Computed values

## LiIrAs₂O₆ (space group R3)
PBEsol results
remark: doubtful: two programs disagree under PBEsol
hole eff. mass (directional harmonic avg.): 2.057 m0

## CsLiSeO₄ (space group F4̄3m)
MN15-L results
remark: doubtful
hole eff. mass (directional harmonic avg.): 2.753 m0

## BaAgAuSe₂ (space group Cmme)
PBEsol results
hole eff. mass (directional harmonic avg.): 0.256 m0
isotropic shear modulus μ (Hill approximation): 15.82 GPa
E_VRH: 43.31 GPa
VRH Poisson's ratio: 0.369
isotropic aggregate VP: 3.050 km/s

## Bi₇SbSe₁₂ (space group Pm)
rVV10 results
remark: doubtful
hole eff. mass (directional harmonic avg.): 1.183 m0

## ScSbO₄ (space group P2₁/c)
MGGAC results
hole eff. mass (directional harmonic avg.): 1.831 m0

## CsRb₂InBr₂Cl₂ (space group P2/m)
r²SCAN+rVV10 results
remark: doubtful
hole eff. mass (directional harmonic avg.): 2.022 m0

## ordered LaAlSe₁.₅S₀.₅ (space group Pm)
mTASK results
hole eff. mass (directional harmonic avg.): 0.533 m0

## Cs2TeN2 (space group R-3m)
AM05 results
hole eff. mass (directional harmonic avg.): 1.488 m0
isotropic shear modulus μ (Hill approximation): 6.43 GPa
E_VRH: 16.29 GPa
elastic stiffness constant C11: 18.39 GPa
elastic stiffness constant C12: 8.65 GPa

## ordered BeTe₀.₅Se₀.₅ (space group Cmmm)
r²SCAN+D3(BJ) results
hole eff. mass (directional harmonic avg.): 0.470 m0
highest Gamma-point phonon wavenumber of the calculated cell: 549.7 1/cm
energy of mixing ΔE_mix (reference states: BeSe and BeTe, both in space group P42/mnm): 21.56 meV per atom

## AgBO₂ (space group C2/m)
LDA results
hole eff. mass (directional harmonic avg.): 1.943 m0

## InAl₆P₇ (space group Imm2)
r²SCAN+D3(BJ)-ATM results
hole eff. mass (directional harmonic avg.): 0.453 m0

## ordered Sr₂AsCl₀.₅Br₀.₅ (space group P2/m)
r2SCAN results
hole eff. mass (directional harmonic avg.): 0.723 m0

## Al₂NP (space group Pmn2₁)
mBJ results
remark: doubtful
hole eff. mass (directional harmonic avg.): 0.456 m0

## RbVOBr₄ (space group C2)
PBEsol results
remark: doubtful
hole eff. mass (directional harmonic avg.): 3.556 m0

## Sn3NO4F3 (space group R3)
PBEsol results
hole eff. mass (directional harmonic avg.): 3.875 m0

## CuAlW₂O₈ (space group C2/c)
r2SCAN results
remark: doubtful
hole eff. mass (directional harmonic avg.): 3.009 m0

## Cs₂SN₂ (space group R3̄m)
AM05 results
hole eff. mass (directional harmonic avg.): 1.879 m0
isotropic shear modulus μ (Hill approximation): 9.64 GPa
E_VRH: 24.32 GPa
elastic stiffness constant C11: 29.18 GPa
elastic stiffness constant C12: 11.77 GPa

## Ba₄MgSe₅ (space group R3̄m)
mBEEF results
hole eff. mass (directional harmonic avg.): 0.828 m0

## ordered Cd₀.₅Mg₀.₅S₀.₂₅Te₀.₇₅ (space group Amm2)
GLLB-SC results
hole eff. mass (directional harmonic avg.): 0.387 m0

## ordered HfSn₀.₅Ge₀.₅O₄ (space group Cmm2)
r2SCAN results
hole eff. mass (directional harmonic avg.): 1.889 m0

## La4InAgS8 (space group F-43m)
PBEsol results
hole eff. mass (directional harmonic avg.): 1.658 m0
isotropic shear modulus μ (Hill approximation): 17.38 GPa
E_VRH: 47.28 GPa
elastic stiffness constant C11: 77.78 GPa
elastic stiffness constant C12: 45.48 GPa
elastic stiffness constant C44: 18.26 GPa

## YGa₄AlP₆ (space group P3m1)
PBEsol results
hole eff. mass (directional harmonic avg.): 0.357 m0

## SrBi₂S₄ (space group R3̄m)
r²SCAN+rVV10+SOC results
hole eff. mass (directional harmonic avg.): 0.594 m0

## Ba2Cu3AgO4 (space group C2/m)
r2SCAN results
hole eff. mass (directional harmonic avg.): 1.044 m0
highest Gamma-point phonon wavenumber of the calculated cell: 621.6 1/cm
energy of mixing ΔE_mix (reference states: BaCu₂O₂ and BaAg₂O₂, both in space group I41/amd): -4.000 meV per atom